Crystal, Symmetry, Method, Result
Fe3Ca2O8, P-1, r2SCAN+U, mean Bader charge on calcium atoms 1.63 e; mean Bader charge on iron atoms 1.93 e; mean Bader charge on oxygen atoms -1.13 e
La3AuIn3Ge2, P-62m, DFT-r2SCAN, interband ε_2 averaged over 800–2500 nm 37
C14H12BrNO2, Pc, r2SCAN+rVV10, energy above the hull (EAH) 265 meV per atom; cohesive energy 5.04 eV atom⁻¹; density 1.72 g/cm^3
Ru3Ta2Ti, P4/mmm, DFT-r2SCAN, Ti 3d orbital occupancy per atom 2.7; barycentre of the filled part of the Ti 3d band referenced to the Fermi energy -3.08 eV; Ta 5d orbital occupancy per atom 3.8; barycentre of the filled part of the Ta 5d band referenced to the Fermi energy -3.56 eV; Ru 4d orbital occupancy per atom 7.3; barycentre of the filled part of the Ru 4d band referenced to the Fermi energy -3.49 eV